DFT results

ωB97M-V//r2SCAN+rVV10 gives the reaction O-H* + MgCp2 → O-Mg(C5H5)* + CpH (first ligand exchange) on α-cristobalite SiO2(101) with single silanols (one OH per surface Si) at 4.9 per nm² (cell cross-section 1.63 nm² parallel to the surface) (remark: not checked against measurements) a binding energy before reaction (negative if bound) of -0.83 eV, an energy of the separated products relative to the separated reactants of -0.40 eV, a reaction energy ΔE, separated reactants → separated products, at the most favorable site found of -0.89 eV, a reaction energy from separated reactants to adsorbed products, before desorption of -1.11 eV and a desorption energy of the gaseous product of 0.70 eV.

ωB97M-V//ωB97X-D3(BJ) predicts that gaseous GaMe2(OH2)⁻ (in loosely held pieces, anion of: aquadimethylgallium) has a ground-state multiplicity of 1.